Simulation summary

rVV10 gives the neutral Fe_Te defect in tetragonal FeTe (supercell of 32 atoms, under tellurium-rich conditions) a defect formation energy of 2.30 eV. RPBE gives a (110)-oriented surface of Cd2ZnTe3 [Cmc2_1] (thickness t = 4.4 Å) (remark: doubtful: it includes the strain energy of another functional's geometry) a surface energy of 0.13 J/m². PBEsol predicts that Ge substituting for Ga in InGaAl2N4 [Pm] (1 in 4) has a calculated widest gap near the Fermi level of 1.503 eV and a calculated gap between filled and empty levels of 0.000 eV. r²SCAN predicts that the (11-20) surface of InGaP2 [P3m1] (8.1 Å film) has an electron affinity of 3.71 eV. SevenNet-0+D3(BJ) (machine-learned potential) predicts that InAl2PAs2 [Cm] has a lowest optical phonon at the zone centre (negative if imaginary) of 73.55 cm⁻¹. r²SCAN gives TiNbO4 [Cmmm] an energy of formation of -3.04 eV per atom. PET-MAD-S 1.6 (machine-learned potential) gives zinc-blende TaC a bulk modulus of 225 GPa. Experimentally, TaC (Fm-3m) has a bulk modulus of 330 GPa. SevenNet-0 (machine-learned potential) gives Ca2Mg2OF6 [Pmmn] a highest zone-centre vibration of the computed cell of 496.5 cm⁻¹.